Simulation summary

When LaLuNSeF (C2/m) is calculated with GGA-PBEsol, the ΔE_f is -2.34 eV atom⁻¹.
When half-Heusler NbIrGe (F-43m) is calculated with RPA@r2SCAN, the ΔE_f is -0.63 eV atom⁻¹.
We ran WC on Sr₄ZnS₅ (I4/mmm) and found that its ΔE_f is -1.92 eV atom⁻¹.
When BaCdO₂ (R3̄m) is calculated with vdW-DF-cx, the ΔE_f is -2.00 eV atom⁻¹.
We ran LDA on aluminum niobate (F4̄3m) (remark: doubtful: it includes the strain energy of another functional's geometry) and found that its ΔE_f is -3.01 eV atom⁻¹.
When BaAl₂TiO₆ (R3̄) is calculated with vdW-DF-C09 (remark: doubtful: it includes the strain energy of another functional's geometry), the ΔE_f is -3.38 eV atom⁻¹.
When MgCd₂Se₃ (Cmc2₁) is calculated with SCAN+rVV10 (remark: doubtful: it includes the strain energy of another functional's geometry), the ΔE_f is -0.92 eV atom⁻¹.
We ran GGA-PBEsol on ordered W₀.₃₇₅Mo₀.₆₂₅ (Im3̄m) and found that its ΔE_f is -0.01 eV atom⁻¹.
We ran RPA@r2SCAN on ordered Mo₂.₅W₀.₅Pt (C2/m) and found that its ΔE_f is -0.01 eV atom⁻¹.
When Ca6MgCd3Ga2 (I4mm) is calculated with r2SCAN+D3(BJ), the ΔE_f is -0.37 eV atom⁻¹.
When Ni2AuZn (Cmmm) is calculated with HSE, the ΔE_f is -0.03 eV atom⁻¹.
When LiCd₂InTe₂Se₂ (Fmm2) is calculated with optB88-vdW, the ΔE_f is -0.68 eV atom⁻¹.